Simulation summary

Q: What does r²SCAN ΔSCF on r²SCAN+rVV10 geometries give for a surface W atom (bonded to 10 W, and to Cl and Si of the adsorbate; 0.1 Å above the adsorbate-free surface's top heavy atom; one of 5 alike) beside reacted Si2Cl6 (split into ClSi (on W), Cl2Si (on W) and 3 × Cl (on W)) on W(110) (clean surface) (coverage 0.88 per nm²) (remark: its lab check passed, but had no case like this; other products may be lower)?
A: The W 4f7/2 core-level binding energy relative to EF (calibrated against one experimental peak) is 31.32 eV, the W 4f7/2 core-level shift with respect to the substrate line is -0.07 eV, the W 4f7/2 initial-state shift vs. the substrate line is 0.08 eV and the screening component of the substrate-referenced tungsten 4f7/2 binding-energy shift is -0.15 eV.